First-principles data

1. Nb3Cr5N4 in P4mm, Fe substituting for Cr (site 2 of 5), 1 in 20: DFT-PBEsol (remark: doubtful) energy of substitution 0.47 eV
2. InMo<sub>3</sub>S<sub>3</sub> in P6<sub>3</sub>/m, hexagonal: PET-MAD-S 1.6 (machine-learned potential) lowest zone-center optical phonon frequency (negative if imaginary) 13.56 1/cm
3. InGaZnO<sub>4</sub> (indium gallium zinc oxide) in R3m, rhombohedral, (11-20) slab, 8.3 Å film: SevenNet-l3i5 (machine-learned potential) surface energy 0.96 J m-2
4. Pt<sub>3</sub>Ta<sub>5</sub> in Cmmm, orthorhombic: DFT-HSE06 (remark: doubtful: it includes the strain energy of another functional's geometry) formation energy per atom -0.54 eV atom⁻¹